Crystal  Symmetry  Theory  Colour CIELAB (L*)  Colour CIELAB (a*)  Colour CIELAB (b*)  Colour CIELAB (C*)
6H-perovskite Ba3ZrIr2O9  -  r²SCAN  58  -13  22  25
V2CrNi  P4/mmm, tetragonal  r²SCAN  78  2  -5  6